- wurtzite AlN (P63mc), interstitial N next to interstitial N, charge +1, spin 1/2, about C1 symmetry, nucleus: Al with 4 N at 1.87 to 1.88 Å, 2.76 Å from the atom with the most spin: r2SCAN on HSE06 geometries aluminum-27 nuclear quadrupole coupling eQV_zz/h 4.75 MHz, site spin magnetisation (Voronoi-cell integration) 0.011 electrons